Simulation summary

formula; case; method; remark; result
initially clean amorphous Al2O3 with 0.9 O atoms per nm² each replaced by 2 Cl; reaction O(surface) + Cl2(g) → 2 Cl(surface) + 1/2 O2(g), 1.11 nm² surface cell; HSE06//r2SCAN+rVV10; "not checked against measurements; a rebuilt layer, which a real surface needn't reach; one patch of a glass that a learned potential made"; cumulative average reaction energy up to this coverage, starting from zero -1.31 eV
AlN(10-10), with one NH2 on each top Al and one H on each top N, after replacing 4.3 NH2 per nm² by Cl; reaction NH2(surface) + 1/2 Cl2(g) → Cl(surface) + 1/2 N2(g) + H2(g), 0.93 nm² surface cell; RPBE//r2SCAN+rVV10; not checked against measurements; cumulative average reaction energy up to this coverage, starting from zero -1.05 eV
O-covered Al(111) at a coverage of 29.0 O atoms/nm², starting from the clean surface; reaction O(g) → O(surface), 0.83 nm² surface cell; r2SCAN+rVV10; "this method missed its lab check; a rebuilt layer, which a real surface needn't reach"; cumulative average reaction energy up to this coverage, starting from zero -8.07 eV
rearranged form of bare β-Si3N4(0001), after replacing 1.3 N per nm² by 3 Cl each; reaction N(surface) + 3 HCl(g) → 3 Cl(surface) + NH3(g), 1.50 nm² cell; RPA@PBEsol//r2SCAN+rVV10; "not checked against measurements; a rebuilt layer, which a real surface needn't reach; its edge-sharing tetrahedra may be unusually reactive"; cumulative average reaction energy up to this coverage, starting from zero -7.07 eV
structurally rearranged, initially clean (001) face of monoclinic HfO2 with 0.9 oxygen atoms per square nanometer each replaced by 2 Cl; reaction O(surface) + 2 HCl(g) → 2 Cl(surface) + H2O(g), 1.05 nm² surface cell; HSE06//r2SCAN+rVV10; not checked against measurements; cumulative average reaction energy up to this coverage, starting from zero -2.59 eV
partially F-substituted Si(111):H (one H per top Si atom, 0.9 H nm⁻² exchanged for F); reaction H(surface) + HF(g) → F(surface) + H2(g), 1.15 nm² surface cell; RPBE//r2SCAN+rVV10; r2SCAN+rVV10 missed its lab check on metals; cumulative average reaction energy up to this coverage, starting from zero -0.85 eV
bare RuAl(110) following sulfur adsorption, 12.0 × 10¹⁴ cm⁻² S added; reaction S(g) → S(surface), 1.00 nm² surface cell; rev-vdW-DF2//r2SCAN+rVV10; "r2SCAN+rVV10 missed its lab check; a rebuilt layer, which a real surface needn't reach; r2SCAN+rVV10's magnetism here may be an artefact"; cumulative average reaction energy up to this coverage, starting from zero -4.67 eV
initially bare (110)-oriented InP after a surface uptake of 0.7 × 10¹⁴ HCl/cm²; reaction HCl(g) → HCl(surface, split or whole), 1.47 nm² surface cell; r2SCAN+rVV10; this method missed its lab check on metals; cumulative average reaction energy up to this coverage, starting from zero -1.53 eV
Br-covered Cu(110) at a coverage of 8.4 Br atoms/nm², starting from the clean surface; reaction Br(g) → Br(surface), 0.72 nm² surface cell; rev-vdW-DF2//r2SCAN+rVV10; r2SCAN+rVV10 missed its lab check; cumulative average reaction energy up to this coverage, starting from zero -3.01 eV
initially bare amorphous InGaZnO4, after replacing 6.0 O per nm² by 2 Br each; reaction O(surface) + 2 HBr(g) → 2 Br(surface) + H2O(g), 1.16 nm² cell; r2SCAN+rVV10; "not checked against measurements; a rebuilt layer, which a real surface needn't reach; one patch of a glass that a learned potential made"; "cumulative average reaction energy up to this coverage, starting from zero -2.30 eV; interval-averaged reaction energy (coverage from 3.4/nm² to the current coverage) -1.52 eV"
initially pristine wurtzite-phase ZnO (10-10) after 1 O → 2 Cl exchange at 4.5 O per nm²; reaction O(surface) + 2 HCl(g) → 2 Cl(surface) + H2O(g), 1.34 nm² surface cell; RPBE//r2SCAN+rVV10; "not checked against measurements; a rebuilt layer, which a real surface needn't reach"; "cumulative average reaction energy up to this coverage, starting from zero -1.75 eV; interval-averaged reaction energy (coverage from 3.0/nm² to the current coverage) -1.37 eV"
hydroxylated anatase TiO2(001) (4.7 terminal OH nm⁻²) after exchange of 4.7 OH nm⁻² for Cl; reaction OH(surface) + HCl(g) → Cl(surface) + H2O(g), 1.28 nm² surface cell; rev-vdW-DF2//r2SCAN+rVV10; not checked against measurements; "cumulative average reaction energy up to this coverage, starting from zero 0.02 eV; interval-averaged reaction energy (coverage from 3.1/nm² to the current coverage) 0.12 eV"
Si0.5Ge0.5(100)(2×1) with one H per dimer atom, after H-to-F exchange of 6.5 H/nm²; reaction H(surface) + HF(g) → F(surface) + H2(g), 1.23 nm² surface cell; rev-vdW-DF2//r2SCAN+rVV10; "r2SCAN+rVV10 missed its lab check on metals; a rebuilt layer, which a real surface needn't reach; one random arrangement of the alloy"; "cumulative average reaction energy up to this coverage, starting from zero -0.82 eV; interval-averaged reaction energy (coverage from 4.9/nm² to the current coverage) -0.61 eV"
rearranged form of hydroxylated hexagonal La2O3(0001), with OH, after replacing 10.0 OH per nm² by Br; reaction OH(surface) + 1/2 Br2(g) → Br(surface) + 1/2 O2(g) + 1/2 H2(g), 1.20 nm² cell; HSE06//r2SCAN+rVV10; "not checked against measurements; a rebuilt layer, which a real surface needn't reach"; cumulative average reaction energy up to this coverage, starting from zero 1.20 eV
α-quartz SiO2(0001) with 9.7 OH per nm² before adsorption, all in geminal Si(OH)2 pairs, after taking up 5.6 HF per nm²; reaction HF(g) → HF(surface, split or whole), 1.44 nm² surface cell; HSE06//r2SCAN+rVV10; not checked against measurements; "cumulative average reaction energy up to this coverage, starting from zero -0.59 eV; interval-averaged reaction energy (coverage from 4.2/nm² to the current coverage) -0.41 eV"
F-covered Ir(111) at a coverage of 3.9 F atoms/nm², starting from the clean surface; reaction F(g) → F(surface), 0.76 nm² surface cell; RPBE//r2SCAN+rVV10; r2SCAN+rVV10 missed its lab check; cumulative average reaction energy up to this coverage, starting from zero -3.12 eV